Simulation summary

Task: estimate the DFT-r2SCAN result for K2AlF5 (space group P4/mmm).
Answer: rms displacement along one axis at 0 K (K) 0.065 Å, rms displacement along one axis at 0 K (Al) 0.047 Å and rms displacement along one axis at 0 K (F) 0.068 Å